Computed values

r2SCAN+U run on Eu2UF8 in No. 139 finished: interband ε2 (0.5 eV) = 0.48, interband ε2 (0.75 eV) = 0.03, interband ε2 (1 eV) = 0.00, interband ε2 (1.25 eV) = 0.00, interband ε2 (1.5 eV) = 0.00, interband ε2 (2 eV) = 0.04